DFT results

At the r²SCAN+rVV10 level, a shorted FeCAP made of (001)-oriented Pca21 Hf₀.₅Zr₀.₅O₂ and W(110) electrodes (8 cation planes thick, ordered alloy, at -1% biaxial strain, bcc W strained to fit the film, abrupt single-domain model, polarization counted from cubic fluorite, planes counted from the interface that the polarization points away from) (remark: not checked against measurements) shows a layer-resolved density of states at E_F for cation layer 7 of 0.0076 per eV per cation and a layer-resolved density of states at E_F for cation layer 8 of 0.20 per eV per cation.